Simulation summary

r2SCAN meta-GGA predicts that In-doped polar orthorhombic HfO₂ (Pca2₁) with In on 6.25% of cation sites and charge-compensating vacancies on 1.56% of O sites (one Hf₃₀In₂O₆₃ quasi-random supercell as a single-domain (111) film, equibiaxial strain of +2%, Voigt axes set with 1 on the long axis and 3 on the polarization vector counted from the fluorite structure) (remark: not checked against measurements) has an elastic tensor component C11 of 266 GPa, an elastic tensor component C22 of 375 GPa, an elastic tensor component C33 of 380 GPa, an elastic tensor component C23 of 113 GPa, an elastic tensor component C13 of 68 GPa and an elastic tensor component C12 of 95 GPa.
r2SCAN meta-GGA predicts that As on Si's site next to N on O's site in alpha-quartz SiO2 [P3221] (in its lowest form at each charge) (remark: the supercell may bias an open shell's anisotropy; not checked against measurements) has a rate of change of the formation energy with equibiaxial tensile strain in (001), charge +1, Fermi level at the top of the valence band of 23 meV/%, a strain sensitivity of the defect formation energy under [100] uniaxial tensile stress, signed minimum over orientations (q = +1, Fermi level at VBM) of 1 meV/% and an upper limit over orientations of the formation energy vs. tensile strain slope, uniaxial stress along [100], charge +1, Fermi energy at the valence band edge of 24 meV/%.
rev-vdW-DF2 predicts that atomic H on CN-precovered Ru(0001) (2.5 CN/nm²) (slab cell with a surface area of 1.59 nm²) has an adsorbate net charge from Bader charge analysis of -0.25 e, a ΔΦ_ads of 0.01 eV and a highest harmonic wavenumber of the adsorbate of 1113 cm^-1.
r²SCAN-D4//ωB97X-D3(BJ) predicts that the removal of one fluorine atom from an isolated CoF(OH) molecule to leave Co(OH) (remark: not checked against measurements) has a ΔE_diss(0 K) of 5.41 eV.
RPBE-D3//r²SCAN+rVV10 predicts that HfCp2Cl2 adsorbed on Si(100)-(2×1), with one H on each dimer atom (coverage 0.85 per nm², intact) (remark: not checked against measurements) has a ΔE_ads (negative means binding) of -0.54 eV.
HSE06 on r²SCAN geometries predicts that an O atom (bonded to 1 In, 1 Ga and 1 Zn; 2.84 Å from the defect) at interstitial H (charge -1; as a hydroxyl; nearest metals Zn at 2.5 Å, In at 2.5 Å, In at 2.6 Å, Zn at 2.6 Å and In at 3.6 Å) in low-density amorphous InGaZnO₄ (5.24 g/cm³) (remark: such values missed their lab check; a learned potential made the glass; metals trap two of the electrons, and in HSE06 such forms are almost never as stable as charge +1; includes a lasting rearrangement of the glass) has a nuclear quadrupole coupling constant C_Q of ¹⁷O of 4.94 MHz.
HSE06-D3(BJ)//r²SCAN+rVV10 predicts that the reaction N-H* + N-Hf(NMe2)3* → (N)2Hf(NMe2)2* + HNMe2 (later ligand exchange; following N-H* + Hf(NMe2)4 → N-Hf(NMe2)3* + HNMe2; the grafted Hf is bonded to one NH and one NH2 of the surface) on β-Si3N4(0001) with 6.0 NH2 and 6.0 NH per nm² (1.50 nm² cell) (remark: r2SCAN+rVV10 missed its lab check on barriers) has a barrier height of 0.69 eV, a reverse activation barrier measured from the adsorbed final state of 0.68 eV and an overall reaction barrier, maximum energy rise from any state to a subsequent state, including product desorption of 0.73 eV.
ωB97M-V//ωB97X-D3(BJ) gives gaseous TaCl3(dmae) (name: trichloro(2-dimethylaminoethoxo)tantalum) (remark: not checked against measurements) an EA (adiabatic) of 1.03 eV.
HSE06 on r²SCAN geometries predicts that a Ga atom (neighbours O at 1.81, 1.82, 1.87 and 1.93 Å; nearest metal Ga at 2.91 Å; 3.95 Å from the defect) at an O vacancy (charge +2; the missing O was bonded to 4 In; nearest metals In at 2.1 Å, In at 2.2 Å, In at 2.5 Å, In at 2.7 Å and Ga at 3.7 Å) in indium gallium oxide (amorphous, 1 In per 1 Ga) (remark: such values missed their lab check; a learned potential made the glass; the sign means little, as η is near 1) has a ⁷¹Ga quadrupolar coupling constant C_Q of 15.1 MHz and a quadrupolar asymmetry of 0.88.
PBEsol + Boltzmann transport gives ScOs2 [P63/mmc] (remark: the same calculation in r2SCAN missed its lab check; the mean free path is too short for Boltzmann transport to be reliable) an electron mean free path λ along a at 295 K, from the ρλ product and the phonon-limited resistivity of 1.86 nm, an electron mean free path in the c direction at 295 K, as the ρλ product over the electron-phonon resistivity of 1.90 nm, a current-weighted average electronic mean free path in the a direction at 295 K of 2.17 nm and a current-weighted electron mean free path along the c axis at 295 K of 2.12 nm.
r²SCAN + spin-orbit coupling gives LiPtGa₂ [Fm3̄m] (DFT-r2SCAN optimised crystal structure) an average Fermi velocity of 11.0 ×10⁵ m/s.
r²SCAN+rVV10 gives Ta(NMe2)5 adsorbed on a free monolayer of WSe2 (undissociated, 0.66 molecules/nm²) a closest nonbonded contact between adsorbate H and surface Se of 2.90 Å, a largest change in d(Ta–N) from the free to the adsorbed molecule of 0.058 Å, a largest change in d(C–H) from the free to the adsorbed molecule of 0.014 Å and a largest change in d(C–N) from the free to the adsorbed molecule of -0.013 Å.
r²SCAN+rVV10//rev-vdW-DF2 predicts that the reaction Ti(CH3)Cl3* + SiI3* → Ti(CH3)Cl2* + SiClI3* on Si-terminated C54-TiSi2(111) (remark: the same calculation in rev-vdW-DF2 missed its lab check; close to its periodic image, so may depend on the cell's size; further bonds break past the saddle) has an activation energy Ea (reference: reactants adsorbed separately) of 1.26 eV.
PBE0-D3(BJ)//ωB97X-D3(BJ) gives gaseous Mo(NCMe)2 (name: bis(acetonitrile)molybdenum) (remark: not checked against measurements) a vertical ionization potential of 3.68 eV, an AIE of 3.71 eV, an EA (adiabatic) of 1.02 eV and an anion VDE of 1.49 eV.
r²SCAN ΔSCF on HSE06 geometries gives an O atom (bonded to 1 Si at 1.59 Å and 1 Ga at 1.78 Å with an angle of 131°; 1.5 Å into the amorphous SiO2 from the interface at the N face (000-1) of GaN) in a stack of SiO2 on the polar faces of GaN (remark: atoms' shifts narrowly missed their lab check; one small model of the interface) a core-level shift (CLS) of O 1s from its mean binding energy at interior sites of the amorphous SiO₂ of -1.25 eV.
r²SCAN ΔSCF on r²SCAN+rVV10 geometries gives a surface Cu atom (bonded to H and 9 Cu, and to Si of the adsorbate; 0.1 Å above the adsorbate-free surface's top heavy atom) beside reacted SiHCl3 (split into Cl2HSi (on Cu) and Cl (on Cu)) on clean Cu(111) surface (at a coverage of 1.14/nm²) (remark: its lab check passed, but had no case like this; other products may be lower) a Cu 2p3/2 BE (vs. EF, one-point calibration to experiment) of 933.10 eV, a XPS chemical shift of Cu 2p3/2 from the substrate component of 0.30 eV, a Cu 2p3/2 core-level shift excluding final-state screening, relative to the same line of the substrate of 0.41 eV and a final-state contribution to the Cu 2p3/2 core-level shift relative to the substrate peak of -0.11 eV.
r²SCAN+rVV10 predicts that Sc- and F-doped o-HfO₂ (Pca2₁), Sc on 6.25% of cation sites and F on 3.12% of anion sites (σ = 0, single SQS configuration, Hf₃₀Sc₂O₆₂F₂) (remark: not checked against measurements) has a mean high-frequency relative permittivity of 4.66.
r²SCAN+rVV10 gives a surface N atom (bonded to H and 3 Ga; donating an H bond to O; 1.7 Å below the surface's top heavy atom; one of 6 alike) of GaN(10-10), with one OH on each top Ga and one H on each top N a N–H bond length of 1.02 Å, a length of the shortest nitrogen–gallium bond of 1.94 Å, a maximum N–Ga bond length of 1.95 Å and a H···acceptor distance of the hydrogen bond donated to O of 2.26 Å.
HSE06-D3//r²SCAN+rVV10 gives C₂H₄ adsorbed on the amorphous Al₂O₃ surface carrying 7.2 OH per square nanometre (undissociated, 0.90 molecules/nm²) (remark: not checked against measurements; one small patch, and a learned potential made the glass; the surface is metastable, as it has a lower form) a ΔE_ads (negative means binding) of -0.47 eV.
r²SCAN + Landauer transport gives the Σ51 (117)[1-10] symmetric tilt grain boundary in bcc W (remark: this method missed its lab check; may not be converged) an area-normalized resistance of 1.09 fΩ m², a mean electron reflectivity of 48.8 % and a specific Landauer conductance (per unit area) of 0.4496 ×10¹⁵ S/m².
PBE0-D3(BJ)//ωB97X-D3(BJ) gives gaseous norbornadiene (name: bicyclo[2.2.1]hepta-2,5-diene) a vertical ionization potential of 8.41 eV and an AIE of 7.99 eV.
r²SCAN-D4/SMD//B3LYP-D4 predicts that the aqueous reaction SiF3(NHSiH3) + H2SO4 → SiH3(NH2) + SiF3(OS(O)2(OH)) (undissociated molecules at 1 mol/L in pure water, no explicit solvent) (remark: checked against only a few measurements) has a ΔrG(25 °C) of 14.8 kJ mol⁻¹.
binary-encounter-Bethe (BEB) theory on Hartree-Fock orbitals with an ωB97M-V threshold gives gaseous La(OMe) (name: methoxolanthanum) (remark: not checked against measurements; its ionization threshold is unsure; Hartree-Fock's electronic state may differ from DFT's) a total electron-impact ionization cross section Q_ion(50 eV) of 12.2 Å², a total electron-impact ionization cross section Q_ion(70 eV) of 11.9 Å², a total electron-impact ionization cross section Q_ion(100 eV) of 10.9 Å², a total electron-impact ionization cross section Q_ion(200 eV) of 8.20 Å², a total electron-impact ionization cross section Q_ion(500 eV) of 4.67 Å² and a total electron-impact ionization cross section Q_ion(1000 eV) of 2.80 Å².
r²SCAN+rVV10 gives wurtzite Al₀.₇₅Sc₀.₂₅N alloyed with Ga at 16.7% of the cation sites (film orientation (0001), +3% biaxial strain, Al₂₈Sc₁₂Ga₈N₄₈ simulation cell, one quasi-random structure) an average effective coordination number of N of 3.8 and a mean interatomic distance from N to its bonded neighbors of 1.964 Å.